amorphous SiO$_2$ film surface with an areal OH density of 4.1/nm², reaction O-H* + MoCl5 → O-MoCl4* + HCl at a full inhibitor layer of trimethoxy(propyl)silane (bound by Si(nPr)(OMe)3 + H* → SiC5H13O2* + CH4O; 2.8 per nm²), less one molecule per cell,, 1.45 nm² supercell, gas pressure 10 Pa
functional: transition-state theory on r2SCAN+rVV10
remark: not checked against measurements; one patch of a glass that a learned potential made; the slab has a lower form; with estimated vibrations
Arrhenius activation energy of the surface reaction starting from the adsorbed state at 400 °C: 1.04 eV
log₁₀ of the Arrhenius prefactor for the surface reaction starting from the adsorbed state, in s⁻¹, at 400 °C: 13.2
log10 k$_{fwd}$ (k$_{fwd}$ in s⁻¹, adsorbed reactant) at 400 °C: 5.4
log10(k_−1/s⁻¹) for the reverse step at 400 °C: 9.3
E$_a$,des of the gaseous product at 400 °C (Arrhenius): 0.21 eV
log10 of the product desorption prefactor in s⁻¹ (400 °C): 14.3

bare Mo(110), reaction TaCl5 → TaCl4* + Cl* at a full inhibitor layer of (dimethylamino)trimethylsilane (bound by SiMe3(NMe2) → SiC5H14N* + ½ H2; 2.0 per nm²), 1.54 nm² cell, gas at 10 Pa
functional: transition-state theory on optB88-vdW//r2SCAN+rVV10
remark: not checked against measurements; from a constrained structure, not a true saddle; the inhibitors move aside, over an unknown barrier; the top may be a constrained point on the way into the layer; with estimated vibrations
Arrhenius activation energy of the surface reaction starting from the adsorbed state at 400 °C: 0.49 eV
log10 k$_{fwd}$ (k$_{fwd}$ in s⁻¹, adsorbed reactant) at 400 °C: 9.9
log10(k_−1/s⁻¹) for the reverse step at 400 °C: -10.6
log10 of the reaction probability per surface collision at 400 °C: -1.3

amorphous Si3N4 with 4.3 NH2 and 4.3 NH per nm², reaction [C8H17O3P]H* + MoCl5 → [C8H17O3P]MoCl4* + HCl at a full inhibitor layer of octylphosphonic acid (bound by OctPO3H2 + NH2* → PC8H18O3* + NH3; 4.3 per nm²), less one molecule per cell,, 1.16 nm² cell, gas at 10 Pa
functional: transition-state theory on r2SCAN+rVV10
remark: not checked against measurements; an unconfirmed saddle; its edge-sharing tetrahedra may be unusually reactive; one patch of a glass that a learned potential made; the reference layer relaxed to a lower form; the slab has a lower form; with estimated vibrations
Arrhenius activation energy of the surface reaction starting from the adsorbed state at 400 °C: 0.87 eV
log₁₀ of the Arrhenius prefactor for the surface reaction starting from the adsorbed state, in s⁻¹, at 400 °C: 11.8
log10 k$_{fwd}$ (k$_{fwd}$ in s⁻¹, adsorbed reactant) at 400 °C: 5.3
log10 of the reaction probability per surface collision at 400 °C: -8.6

Cu$_2$O(100) model of the Cu native oxide, with 5.6 bridging OH sites per nm², reaction OH* + aniline → NHPh* + H2O, 1.43 nm² supercell, gas pressure 10 Pa
functional: transition-state theory on HSE06-D3(BJ)//r2SCAN+rVV10
remark: r2SCAN+rVV10 missed its lab check on sticking probabilities
Arrhenius activation energy of the surface reaction starting from the adsorbed state at 250 °C: 0.72 eV
log10 k$_{fwd}$ (k$_{fwd}$ in s⁻¹, adsorbed reactant) at 250 °C: 5.4
log10(k_−1/s⁻¹) for the reverse step at 250 °C: 4.4
log10 of the reaction probability per surface collision at 250 °C: -3.8

Ru (0001), bare, reaction Ru(chd)(CO)3 → Ru(chd)(CO)2* + CO* (Ru(chd)(CO)3 = tricarbonyl(1,3-cyclohexadiene)ruthenium) at a full inhibitor layer of 3-hexyne (bound by hexyne → C6H9* + ½ H2; 3.2 per nm²), less one molecule per cell,, 1.57 nm² supercell, gas pressure 10 Pa
functional: transition-state theory on r2SCAN+rVV10
remark: not checked against measurements; from a constrained structure, not a true saddle; other bonds change too; the inhibitors move aside, over an unknown barrier; the rate leaves out the wait in a deeper state, so may be far too fast; the top may be a constrained point on the way into the layer; with estimated vibrations
Arrhenius activation energy of the surface reaction starting from the adsorbed state at 250 °C: 0.33 eV
log₁₀ of the Arrhenius prefactor for the surface reaction starting from the adsorbed state, in s⁻¹, at 250 °C: 10.6
log10 k$_{fwd}$ (k$_{fwd}$ in s⁻¹, adsorbed reactant) at 250 °C: 7.5
log10(k_−1/s⁻¹) for the reverse step at 250 °C: -11.4
log10 of the reaction probability per surface collision at 250 °C: -5.9

amorphous HfO$_2$ film surface with an areal OH density of 6.7/nm², reaction [C2H3O2]* + Hf(MeCp)2Me2 → Me* + [C2H3O2]Hf(MeCp)2Me* (Hf(MeCp)2Me2 = dimethylbis(methylcyclopentadienyl)hafnium) at a full inhibitor layer of acetic acid (bound by AcOH + OH* → C2H3O2* + H2O; 6.7 per nm²), 1.19 nm² supercell, gas pressure 10 Pa
functional: transition-state theory on r2SCAN+rVV10
remark: not checked against measurements; from a constrained structure, not a true saddle; one patch of a glass that a learned potential made; with estimated vibrations
Arrhenius activation energy of the surface reaction starting from the adsorbed state at 250 °C: 2.05 eV
log₁₀ of the Arrhenius prefactor for the surface reaction starting from the adsorbed state, in s⁻¹, at 250 °C: 11.3
log10 k$_{fwd}$ (k$_{fwd}$ in s⁻¹, adsorbed reactant) at 250 °C: -8.4
log10(r$_{fwd}$ / s⁻¹) per site at 250 °C, reverse reaction neglected: -15.7

TiN(100) (clean surface), reaction MoO2Br2 → MoO2Br* + Br* at a full inhibitor layer of bis(dimethylamino)dimethylsilane (bound by SiMe2(NMe2)2 → SiC4H12N* + C2H6N*; 1.1 per nm²), 1.78 nm² supercell, gas pressure 10 Pa
functional: transition-state theory on optB88-vdW//r2SCAN+rVV10
remark: not checked against measurements; from a constrained structure, not a true saddle; with estimated vibrations
Arrhenius activation energy of the surface reaction starting from the adsorbed state at 400 °C: 0.43 eV
log10 k$_{fwd}$ (k$_{fwd}$ in s⁻¹, adsorbed reactant) at 400 °C: 10.0
log10(k_−1/s⁻¹) for the reverse step at 400 °C: 8.0
log10(r$_{fwd}$ / s⁻¹) per site at 400 °C, reverse reaction neglected: 4.1

hydroxylated monoclinic ZrO2(-111), with 4.5 bridging OH per nm², reaction O-H* + Ru(EtCp)2 → O-Ru(EtCp)* + EtCpH (Ru(EtCp)2 = bis(ethylcyclopentadienyl)ruthenium) at a full inhibitor layer of bis(dimethylamino)dimethylsilane (bound by SiMe2(NMe2)2 + H* → SiC4H12N* + C2H7N; 2.3 per nm²), less one molecule per cell,, 1.33 nm² cell, gas at 10 Pa
functional: transition-state theory on HSE06-D3(BJ)//r2SCAN+rVV10
remark: not checked against measurements; with estimated vibrations
Arrhenius activation energy of the surface reaction starting from the adsorbed state at 250 °C: 2.84 eV
log10 k$_{fwd}$ (k$_{fwd}$ in s⁻¹, adsorbed reactant) at 250 °C: -14.9
log10(k_−1/s⁻¹) for the reverse step at 250 °C: 5.8
log10 of the reaction probability per surface collision at 250 °C: -21.2